Q: What does optB88-vdW give for HfPd2In in Fm-3m?
A: The lowest Γ-point phonon frequency excluding acoustic modes (imaginary reported as negative) is 97.99 1/cm.

Q: What does PBEsol give for BaSrCuGa in R3m?
A: The lowest Γ-point phonon frequency excluding acoustic modes (imaginary reported as negative) is 60.18 1/cm, the basal-plane resistivity due to electron-phonon scattering at 300 K is 73.76 μΩ cm, the phonon-limited resistivity along the c axis at 300 K is 82.95 μΩ cm, the electron-phonon coupling constant λ is 0.318 and the mean free path of electrons at 300 K is 5.393 nm.